## Ta3WC3 in R3m, (11-20) surface, 7.7 Å film
HISS results
remark: doubtful: it includes the strain energy of another functional's geometry
surface energy per unit area: 3.7 J/m2

## MgCd2Zn2S5 in Cm, (010) surface, 7.9 Å film
r²SCAN+D4 results
surface energy per unit area: 0.6 J/m2